Computed values

a-InGaZnO4 (low density, 5.53 g/cc), Zn atom (bonded to 4 O; 2.50 Å from the defect) at interstitial H (charge -1; as a hydroxyl; nearest metals Zn at 2.4 Å, Zn at 2.5 Å, Zn at 2.6 Å, In at 3.3 Å and Ga at 3.4 Å) by HSE06 on r2SCAN geometries (remark: such values missed their lab check; a learned potential made the glass; it may ionize in a larger cell; metals trap two of the electrons, and in HSE06 such forms are almost never as stable as charge +1; includes a lasting rearrangement of the glass) -> ⁶⁷Zn NQCC (C_Q) 22.6 MHz
amorphous SiO2 with 4.1 OH per nm², carrying the product of O-H* + Mo(NMe2)4 → O-Mo(NMe2)3* + HNMe2, H2 adsorbed, 1.45 nm² cell by HSE06-D3(BJ)//r2SCAN+rVV10 (remark: not checked against measurements; one patch of a glass that a learned potential made; the adsorbed molecule has a nearly broken bond; the slab has a lower form) -> ΔE_ads for the molecularly adsorbed state (negative = stable) 0.10 eV
V_Zr defect in a suspended 1T-ZrS2 monolayer by r2SCAN+rVV10 (remark: one charge is never the lowest in HSE06 (negative U); such values missed their lab check) -> ε(1+/2+) − E_v 0.19 eV, E_c − ε(1+/2+) 1.34 eV, (+2/+1) transition level referenced to vacuum -6.61 eV, ε(0/1+) − E_v 0.02 eV, E_c − ε(0/1+) 1.51 eV, (+1/0) transition level referenced to vacuum -6.78 eV
AlMe3 adsorbed on amorphous HfO2 with 6.7 F per nm², coverage 0.84 per nm², intact by ωB97M-V//r2SCAN+rVV10 (remark: not checked against measurements; one small patch, and a learned potential made the glass; the surface is metastable, as it has a lower form) -> adsorption energy with respect to half a free trimethylaluminium dimer -1.27 eV